According to r²SCAN, HfWZn4 (space group #216) has an elastic constant (C11) of 291 GPa, an elastic constant (C12) of 95.4 GPa and an elastic constant (C44) of 101 GPa. According to r²SCAN, Cu2Au4Al (space group #139) has a nearest neighbours (Au–Al) of 2.67 Å and a nearest neighbours (Cu–Au) of 2.67 Å. At the r²SCAN+rVV10 level, C14H12F12I2N2 (space group #2) shows an elastic constant (C24) of 2.7 GPa, an elastic constant (C25) of 3.7 GPa, an elastic constant (C26) of 3.0 GPa, an elastic constant (C34) of 12.2 GPa, an elastic constant (C35) of 9.2 GPa and an elastic constant (C36) of 5.9 GPa. According to r²SCAN, NaTlTiF6 (space group #149) has an electrons per atom (filled shells, Tl 6s) of 1.9, a band centre from the valence band top (filled shells, Tl 6s) of -1.28 eV, an electrons per atom (filled shells, Tl 6p) of 0.3, a band centre from the valence band top (filled shells, Tl 6p) of -3.15 eV, an electrons per atom (filled shells, Ti 3d) of 1.7 and a band centre from the valence band top (filled shells, Ti 3d) of -3.97 eV. At the r²SCAN+U level, rutile NiF2 shows a mean spins with what they induce (Ni) of 2 μB. According to r²SCAN, La2Ir4GaSi3 (space group P-4m2) has a unscreened plasma energy of free electrons of 3.86 eV, a least unscreened plasma energy over polarisations of 2.63 eV, a lowest plasmon of 16.31 eV, a sunlight absorbed by an opaque piece of 46 %, a daylight through a 10 nm film of 28 % and a width of hyperbolic range of 0.00 eV. At the r²SCAN level, WNi9Ga2 (space group P4/mmm) shows an electrons per atom (filled shells, W 5d) of 5.0, a band centre from the Fermi level (filled shells, W 5d) of -4.18 eV, an electrons per atom (filled shells, Ni 3d) of 8.8, a band centre from the Fermi level (filled shells, Ni 3d) of -2.19 eV, an electrons per atom (filled shells, Ga 4s) of 1.3 and a band centre from the Fermi level (filled shells, Ga 4s) of -7.61 eV. At the r²SCAN+rVV10 level, Zr2TiSe6 (space group #12) shows a shear modulus of 24.1 GPa, a Young's modulus of 58.8 GPa, a Poisson ratio of 0.22, a density of 5.30 g/cm³, a hydrostatic bulk modulus of 29.5 GPa and a universal anisotropy index of 3.3. At the r²SCAN level, Mo3PdN (space group #221) shows a mean Bader basin volume (Mo) of 14.1 Å³, a mean Bader basin volume (Pd) of 17.9 Å³ and a mean Bader basin volume (N) of 8.0 Å³. According to r²SCAN, Cs4IrO4 (space group #12) has a mean spins with what they induce (Ir) of 3 μB. According to r²SCAN+U+rVV10, Mg2MnBr6 (space group #162) has an elastic constant (C11) of 62.8 GPa, an elastic constant (C12) of 18.3 GPa, an elastic constant (C13) of 7.8 GPa, an elastic constant (C33) of 24.5 GPa, an elastic constant (C44) of 5.9 GPa and an elastic constant (C15) of 1.6 GPa. According to r²SCAN+rVV10, CsCl-type KI has a mean electron mass of 0.31 m_e. In the lab, KI (phase not stated) shows an electron mass of 0.536 m_e (polaron mass, at 5 K or lower, cyclotron resonance). At the r²SCAN+rVV10 level, BiSbTe (space group #62) shows a states at the Fermi level per eV per atom of its element (Bi 6s) of 0.001, a states at the Fermi level per eV per atom of its element (Bi 6p) of 0.014, a states at the Fermi level per eV per atom of its element (Sb 5s) of 0.003, a states at the Fermi level per eV per atom of its element (Sb 5p) of 0.023, a states at the Fermi level per eV per atom of its element (Te 5s) of 0.001 and a states at the Fermi level per eV per atom of its element (Te 5p) of 0.014. According to r²SCAN, CoInTiS3 (space group #11) has an electron mass within layers of 1.3 m_e, an electron density of states mass of 3.2 m_e, an effective density of conduction states at 300 K of 1.5e+20 per cm³, a distance to the next conduction band of its spin of 0.03 eV, a hole mass of 2.6 m_e and a hole mass within layers of 2.5 m_e. At the GW (G0W0@r²SCAN) level, Si2Se3S (space group #8) shows a theoretical band gap of 3.81 eV. At the r²SCAN level, Co5Pd (space group #12) shows a field gradient Vzz (Pd) of 1.95 ×10²¹ V/m², a field gradient's asymmetry (Pd) of 0.85, a quadrupole coupling size (Pd) of 31.1 MHz and a highest NQR line (Pd) of 8.44 MHz. According to r²SCAN, SrRh6B4 (space group P6/mmm) has a states at the Fermi level per eV per atom of its element (Sr 4d) of 0.065, a states at the Fermi level per eV per atom of its element (Rh 4d) of 0.36 and a states at the Fermi level per eV per atom of its element (B 2p) of 0.16. At the r²SCAN level, TaVP4 (space group Cm) shows a states at the Fermi level per eV per atom of its element (Ta 5d) of 0.075, a states at the Fermi level per eV per atom of its element (V 3d) of 0.14 and a states at the Fermi level per eV per atom of its element (P 3p) of 0.027. At the r²SCAN level, FrPd2O3 (space group #166) shows an electron density of states mass of 18 m_e, an effective density of conduction states at 300 K of 1.9e+21 per cm³, a distance to the next conduction band of 0.00 eV, a hole mass of 2.5 m_e, a hole density of states mass of 6.5 m_e and an effective density of valence states at 300 K of 4.2e+20 per cm³. According to r²SCAN, CaMgSi2 (space group #62) has a states at the Fermi level per eV per atom of its element (Ca 3d) of 0.12 and a states at the Fermi level per eV per atom of its element (Si 3p) of 0.13. At the r²SCAN level, PdAu2Ga6 (space group #71) shows a mean Bader charge (Pd) of -0.95 e, a mean Bader charge (Au) of -1.13 e and a mean Bader charge (Ga) of 0.54 e. At the r²SCAN level, BaBiO2I (space group #63) shows a gap slope with pressure of -37.5 meV/GPa, a theoretical gap slope with log volume of 1.24 eV, a theoretical least direct gap slope with log volume of -1.58 eV and a hydrostatic bulk modulus of 32.9 GPa. According to r²SCAN, PdRh2S4 (space group Fd-3m) has a states at the Fermi level of 0.63 per eV per atom. At the r²SCAN level, Na4Li2SnO5 (space group #107) shows a theoretical least direct gap of 2.97 eV and a theoretical band gap with spin-orbit coupling of 2.97 eV. According to r²SCAN+U, Ni3OF5 (space group P1) has a shear modulus of 42.4 GPa, a Young's modulus of 114 GPa, a Poisson ratio of 0.34, a density of 4.81 g/cm³, a hydrostatic bulk modulus of 121 GPa and a universal anisotropy index of 3.4. At the r²SCAN+U level, Ba4PuRu3O12 (space group #166) shows a mean Bader basin volume (Ba) of 22.9 Å³, a mean Bader basin volume (Pu) of 15.1 Å³, a mean Bader basin volume (Ru) of 10.3 Å³ and a mean Bader basin volume (O) of 12.9 Å³. According to HSE, LiSr2Al(CN2)4 (space group #15) has a theoretical band gap of 4.84 eV. At the HSE level, LaAcPd2P2 (space group #164) shows a theoretical band gap with spin-orbit coupling of 0.00 eV. At the r²SCAN level, Pd2CuAl3 (space group #164) shows a permittivity at 633 nm (ε1) of -1.3 and a permittivity at 633 nm (ε2) of 8.8. According to r²SCAN+rVV10, RbNaTiBr6 (space group #149) has an energy of formation of -1.56 eV/atom. At the r²SCAN level, Sc4Ni3Ir (space group Pmmm) shows a theoretical band gap of 0.00 eV. At the r²SCAN+U level, SrCa7Mn6Ti2O24 (space group #38) shows a volume of 10.6 Å³/atom.